DFT results

| Compound | Symmetry | Case | Theory | Remark | χ (semilocal DFT) [eV] | Semilocal ionisation potential IP = E_vac − EV [eV] |
|---|---|---|---|---|---|---|
| SbSe₂(001) surface | C2/m | - | r2SCAN+rVV10 | - | 4.05 | 4.96 |
| Cs2SnS3 | C2/m | (11-1) surface | r2SCAN+rVV10 | edges about 0.6 eV deeper on a face of like energy | 2.01 | 4.85 |
| In₇AlAs₈(110) surface | F4̄3m | - | r2SCAN+rVV10 | - | 4.57 | 5.14 |
| HgP(0001) surface | R3̄m | - | r2SCAN+rVV10 | - | 4.62 | 5.03 |